{"compound": "Cr2RhPt", "space_group": "Cmmm", "system": "on the lattice of V2RhPt", "method": "rev-vdW-DF2", "net spin moment [Bohr magnetons per atom]": 0.27}
{"compound": "indium gallium aluminum nitride (InGa3Al2N6)", "space_group": "No. 146", "method": "PET-OMat-S (machine-learned potential)", "volume [Å3/atom]": 12.0}
{"compound": "corundum-type In2O3", "space_group": "R-3c", "system": "-4.5% uniaxial strain along [1-100], other dimensions held", "method": "DSH", "theoretical direct band gap [eV]": 3.859, "experiment": "unstrained In2O3 (bixbyite, Ia-3): band gap = 2.9 eV (direct)"}
{"compound": "Sc5Co4In intermetallic", "space_group": "No. 123", "method": "HSE03", "net spin moment [Bohr magnetons per atom]": 0.20}
{"compound": "neptunium palladium silicide (NpPd2Si2)", "space_group": "No. 139", "method": "HSE", "remark": "not the ground state", "net spin moment [Bohr magnetons per atom]": 0.84}
{"compound": "1T-hafnium diselenide", "space_group": "No. 164", "method": "DFT-LDA", "E_form [eV per atom]": -1.37}
{"compound": "PtPd2Al intermetallic", "space_group": "No. 69", "method": "MACE-MPA-0 (machine-learned potential)", "remark": "without LO-TO splitting", "maximum zone-center phonon frequency (no LO-TO splitting) [cm⁻¹]": 309}
{"compound": "LaAu intermetallic", "space_group": "No. 221", "method": "optB88-vdW", "N(E) within ~0.2 eV of E_F [states/eV per atom]": 0.923, "Fermi-surface average of v_F [10⁵ m/s]": 5.673, "E − E(Pnma) [meV per atom]": 73.92}
{"compound": "wurtzite magnesium telluride", "system": "uniaxial strain ε = -1.5% along [11-20]", "method": "HSE", "effective mass of electrons [m_0]": 0.18}
{"compound": "ordered Zr0.5Ti0.5FeIrAl", "space_group": "No. 115", "method": "RPA@r2SCAN", "E_form [eV per atom]": -0.74}
{"compound": "Ru9Ni", "space_group": "P-6m2", "system": "-3.6% biaxial strain in the (0001) plane, other dimensions held", "method": "GGA-PBEsol", "N(E) within ~0.2 eV of E_F [states/eV per atom]": 0.813, "ΔE vs. the undeformed cell [meV per atom]": 98.14, "mean in-plane normal stress in the tension-positive convention [GPa]": -36.35}
{"compound": "manganese titanium chloride (MnTiCl6)", "space_group": "No. 148", "system": "+3.38% shear deformation between [11-20] and [0001]", "method": "DD-RSH-CAM", "net spin moment [Bohr magnetons per atom]": 0.62}
{"compound": "Cr8Ru intermetallic", "space_group": "No. 139", "system": "-1.5% biaxial strain parallel to (001)", "method": "GGA-PBEsol", "volume [Å3/atom]": 11.2}
{"compound": "C5Cl3MnO5Sn", "space_group": "No. 14", "system": "+2% biaxial strain parallel to (001)", "method": "rVV10", "ΔE vs. the undeformed cell [meV per atom]": 0.969, "mean in-plane normal stress in the tension-positive convention [GPa]": 0.373}
{"compound": "Hf2VS5Te", "space_group": "No. 156", "method": "rVV10", "N(E) within ~0.2 eV of E_F [states/eV per atom]": 0.395, "DOS spin polarization near E_F [%]": 72.96, "largest local spin magnetic moment μ_spin [μ_B]": 1.266}
{"compound": "platinum ditelluride", "space_group": "No. 62", "method": "SCAN", "N(E) within ~0.4 eV of E_F [states/eV per atom]": 0.380}
{"compound": "Ti4TaAl5 intermetallic", "space_group": "No. 123", "system": "+0.8% biaxial strain parallel to (001)", "method": "r²SCAN", "lattice parameter along the a axis [Å]": 2.835, "cell length c [Å]": 20.28, "density [g/cm^3]": 5.168, "mean nearest-neighbour distance [Å]": 2.835, "min. Ta–1NN distance [Å]": 2.835, "maximum first-shell bond length around tantalum [Å]": 2.884}
{"compound": "indium bismuth selenide (In2BiSe)", "space_group": "No. 123", "method": "HSE", "volume [Å3/atom]": 27.8}
{"compound": "lanthanum titanium scandium selenide (La2TiScSe6)", "space_group": "No. 225", "system": "under 1 GPa pressure", "method": "GGA-PBEsol", "N(E) within ~0.2 eV of E_F [states/eV per atom]": 0.431}
{"compound": "Ga2STe2", "space_group": "No. 44", "system": "+1.5% biaxial strain parallel to (100)", "method": "HSE", "theoretical direct band gap [eV]": 2.368, "ΔE vs. the undeformed cell [meV per atom]": 2.256, "mean in-plane normal stress in the tension-positive convention [GPa]": 0.918}
{"compound": "magnesium orthotitanate", "space_group": "No. 74", "system": "-0.8% biaxial strain parallel to (010)", "method": "r²SCAN", "ΔE vs. the undeformed cell [meV per atom]": 1.460, "mean in-plane normal stress in the tension-positive convention [GPa]": -2.418}
{"compound": "manganese cadmium bismuth sulfide (MnCd2Bi3S6)", "space_group": "No. 12", "system": "in the MnCo2Bi3S6 lattice", "method": "GGA-PBEsol", "mean nearest-neighbour distance [Å]": 2.361, "average distance from the Cd site to its 6 nearest neighbors [Å]": 2.486}
{"compound": "Pt4Pd5 intermetallic", "space_group": "No. 139", "system": "under 4 GPa pressure", "method": "GGA-PBEsol", "N(E) within ~0.2 eV of E_F [states/eV per atom]": 1.319}
{"compound": "Sc3AsOS2", "space_group": "No. 12", "method": "MACE-MPA-0 (machine-learned potential)", "E_form [eV per atom]": -2.05}
{"compound": "Sr2Cu2MgO2Se2", "space_group": "No. 139", "system": "under 8 GPa pressure", "method": "HSE", "relative volume variation [%]": -8.488}
{"compound": "PtCo4Ni3 intermetallic", "space_group": "No. 156", "method": "GGA-PBEsol", "remark": "without LO-TO splitting", "maximum zone-center phonon frequency (no LO-TO splitting) [cm⁻¹]": 299}
{"compound": "PbSbNO2", "space_group": "No. 123", "method": "CHGNet 0.3.0 (machine-learned potential)", "minimum optical phonon frequency ω_min at the Γ point (imaginary modes negative) [cm⁻¹]": -272.2}
{"compound": "Cr3Ni intermetallic", "space_group": "No. 223", "method": "r²SCAN", "theoretical band-gap energy [eV]": 0.00}
{"compound": "CoPd2Ni2", "space_group": "I4mm", "method": "PET-OMat-S (machine-learned potential)", "volume [Å3/atom]": 12.7}
{"compound": "C3H5N3O8", "space_group": "Cmc21", "system": "at 2 GPa", "method": "r2SCAN+D4", "theoretical direct band gap [eV]": 4.059}
{"compound": "CdCl2", "system": "sheet", "method": "r2SCAN+D3(BJ)", "electron affinity (EA) [eV]": 3.65}
{"compound": "ordered GeSTe0.5Se0.5", "space_group": "No. 26", "method": "MACE-MPA-0 (machine-learned potential)", "remark": "doubtful: it includes the strain energy of another functional's geometry", "E_form [eV per atom]": -0.12}